Simulation summary

A neutral Pt vacancy (VPt) in hexagonal Mg4IrPtSi2 in P-6m2 (32-atom cell) was studied in vdW-DF3-opt1, where its DOS within ~0.4 eV of E_F equals 0.225 states/eV per atom.
Within r2SCAN meta-GGA, Zr3Nb2Ge3 in P63/mcm is found to have a DOS within ~0.4 eV of E_F of 0.549 states/eV per atom.
tetragonal Y2Sc2CSb2 in I4/mmm was studied in DFT-LDA, where its DOS within ~0.4 eV of E_F equals 0.718 states/eV per atom.
Within WC, P-site As (AsP) in tetragonal CaRh2P2 in I4/mmm (25% As) is found to have a DOS within ~0.4 eV of E_F of 0.571 states/eV per atom.
Within r2SCAN meta-GGA, Ge-site Ga (GaGe) in rhombohedral Li2BaCd2Ge2 in R-3m (1 in 8) is found to have a DOS within ~0.4 eV of E_F of 0.267 states/eV per atom.
Within HISS, Nb-site Hf (HfNb) in cubic NbCo4Ni in F-43m (1 in 4) is found to have a DOS within ~0.4 eV of E_F of 0.309 states/eV per atom, a spin polarisation of the electronic states near the Fermi level of 4.40 % and a largest on-site spin moment of 1.891 μB.
orthorhombic Nb2RuPd5 in Pbam was studied in DFT (PBEsol), where its DOS within ~0.4 eV of E_F equals 0.632 states/eV per atom.
Zr3S4Te2 in P3m1 was studied in rVV10, where its DOS within ~0.4 eV of E_F equals 0.301 states/eV per atom.
Within mBEEF, hexagonal Hf4AlC2Sb in P-6m2 is found to have a DOS within ~0.4 eV of E_F of 0.358 states/eV per atom.
Within HSE06 hybrid DFT, a neutral Al vacancy (VAl) (12-fold site) in tetragonal NbCoAl5 in P4/mmm (28-atom cell) is found to have a DOS within ~0.4 eV of E_F of 0.292 states/eV per atom.
Within r2SCAN meta-GGA, N-site O (ON) (site 3 of 3) in monoclinic Ti4Nb2CN5 in C2/m (1 in 15) is found to have a DOS within ~0.4 eV of E_F of 0.397 states/eV per atom.
Within DFT-LDA, orthorhombic Hf3Nb3B4 in Amm2 is found to have a DOS within ~0.4 eV of E_F of 0.622 states/eV per atom.
A neutral C-on-S antisite in Nb4SnC2S in P-6m2 (32-atom cell) was studied in HSE06 hybrid DFT, where its DOS within ~0.4 eV of E_F equals 0.360 states/eV per atom.
Within revTPSS, Cr-site Ge (GeCr) in A15 trichromium silicide (1 in 24) is found to have a DOS within ~0.4 eV of E_F of 0.721 states/eV per atom.
Within DFT (PBEsol), rhombohedral Ti5C4O in R-3m is found to have a DOS within ~0.4 eV of E_F of 0.367 states/eV per atom.
rhombohedral Li2NiO6I in R3 was studied in r2SCAN meta-GGA (remark: doubtful), where its DOS within ~0.4 eV of E_F equals 0.406 states/eV per atom and its spin polarisation of the electronic states near the Fermi level equals -9.51 %.
Within r2SCAN+SOC, Sb-site Sn (SnSb) (site 4 of 4) in monoclinic In5GaAs2Sb4 in Pm (1 in 8) is found to have a DOS within ~0.4 eV of E_F of 0.461 states/eV per atom.
orthorhombic TaW5Mo2 in Pbam was studied in MS-B86bl, where its DOS within ~0.4 eV of E_F equals 0.448 states/eV per atom.
Sb-site As (AsSb) in cubic Cu3SbSe4 in P-43m (1 in 4) was studied in DFT-LDA, where its DOS within ~0.4 eV of E_F equals 0.471 states/eV per atom.
ZrIrCo4 in F-43m was studied in OFR2, where its DOS within ~0.4 eV of E_F equals 1.200 states/eV per atom, its spin polarisation of the electronic states near the Fermi level equals -60.52 % and its largest on-site spin moment equals 1.545 μB.
A neutral C interstitial defect (C_i) in hexagonal SrRh6Ge3Si in P-6m2 (33-atom cell) was studied in mBEEF, where its DOS within ~0.4 eV of E_F equals 0.371 states/eV per atom.
Within r2SCAN meta-GGA, a neutral Pd vacancy (VPd) (site 4 of 4) in tetragonal Y2TaPd9 in P4/mmm (24-atom cell) is found to have a DOS within ~0.4 eV of E_F of 0.202 states/eV per atom.
In-site Al (AlIn) (12-fold site) in tetragonal YAgIn5 in P4/mmm (5% Al) was studied in HSE06 hybrid DFT, where its DOS within ~0.4 eV of E_F equals 0.359 states/eV per atom.
Within r2SCAN meta-GGA, trigonal Ru9Ir5 in P3m1 is found to have a DOS within ~0.4 eV of E_F of 0.852 states/eV per atom.
Within HSE06 hybrid DFT, Na substituting for Ti in B11 TiAu in P4/nmm (5% Na) is found to have a DOS within ~0.4 eV of E_F of 0.466 states/eV per atom.
Ta4AlB10 in P6/mmm was studied in DFT-LDA, where its DOS within ~0.4 eV of E_F equals 0.258 states/eV per atom.
Within r2SCAN meta-GGA, In-site Si (SiIn) in trigonal InAl5N5As in P3m1 (1 in 4) is found to have a DOS within ~0.4 eV of E_F of 0.085 states/eV per atom.
Within rMS-RPBEl, a neutral Al-on-Ru antisite in RuCoAl in F-43m (24-atom cell) is found to have a DOS within ~0.4 eV of E_F of 0.733 states/eV per atom, a spin polarisation of the electronic states near the Fermi level of -23.82 %, a M_tot per cell of 17.33 μB and a largest on-site spin moment of 1.827 μB.
tetragonal CuAuSn in I4/mmm was studied in HSEsol, where its DOS within ~0.4 eV of E_F equals 0.233 states/eV per atom.
Within v2-sregTM, Ba2Cu4SnGe3 in C222 is found to have a DOS within ~0.4 eV of E_F of 0.506 states/eV per atom.
Neutral Ir on the Si site (IrSi) in tetragonal SrIr2Si2 in I4/mmm (45-atom cell) was studied in HSE06 hybrid DFT, where its DOS within ~0.4 eV of E_F equals 0.285 states/eV per atom.
Within DFT (PBEsol), a neutral S vacancy (next to 1 Cu, 2 Mg and 1 Sn) in MgCuSnS4 in Imma (28-atom cell) is found to have a DOS within ~0.4 eV of E_F of 0.502 states/eV per atom.